Simulation summary

Task: estimate the HISS result for the (11-20) surface plane of Sc4GaC2Bi in P-6m2 (5.0-Å-thick slab).
Answer: electron work function 3.4 eV

Task: estimate the PBEsol result for the (010) surface plane of Ca4AuSnN2 in Amm2 (5.2-Å-thick slab).
Answer: electron work function 3.1 eV

Task: estimate the r2SCAN result for the (11-20) surface of BaPt2In in P63/mmc (11.6 Å film).
Answer: electron work function 3.2 eV

Task: estimate the optPBE-vdW result for a (111)-oriented slab of Y6Al2C (film thickness ~11 Å, plane indexed on the ordered lattice, Sn replacing the outermost Al atoms).
Answer: electron work function 3.7 eV

Q: What does PBEsol give for the (0001) surface plane of Sc4RhNi2 in R-3m (14.4-Å-thick slab)?
A: The electron work function is 2.6 eV.

Task: estimate the HSE06 result for the (110) surface plane of PtIn5 in I4/mcm (3.5-Å-thick slab).
Answer: electron work function 4.0 eV

Q: What does HSE12 give for the (100) surface plane of Pd3Au3Cu2 in Immm (5.9-Å-thick slab)?
A: The electron work function is 4.9 eV.

Task: estimate the TASK result for the (110) surface plane of LiTaCoAl in F-43m (8.3-Å-thick slab).
Answer: electron work function 3.1 eV

Task: estimate the PBEsol result for the (100) surface of ScRhCuSi2 in I-4m2 (3.8 Å film).
Answer: electron work function 4.5 eV

Q: What does HSE06 give for the (001) surface of Ta6WMo5 in Immm (13.5 Å film)?
A: The electron work function is 4.7 eV.

Q: What does PBEsol give for the (110) surface plane of Ta2W2VC5 in I4/mmm (8.7-Å-thick slab)?
A: The electron work function is 4.1 eV.

Q: What does r2SCAN give for the (010) surface plane of V9W in P2_1/m (4.2-Å-thick slab)?
A: The electron work function is 4.7 eV.

Q: What does r2SCAN give for a (110)-oriented slab of LaPt (approximately 13 Å thick, with Gd on the outermost La sites)?
A: The electron work function is 3.5 eV.

Q: What does r2SCAN give for the (110) surface plane of CaLaZnIn in F-43m (5.3-Å-thick slab)?
A: The electron work function is 3.0 eV.

Q: What does PBEsol give for the (11-20) surface of Fe3Co2Ni2 in R3m (6.2 Å film)?
A: The electron work function is 4.4 eV.

Q: What does PBEsol give for the (100) surface of Mn2Fe in C2/m (17.3 Å film)?
A: The electron work function is 4.5 eV.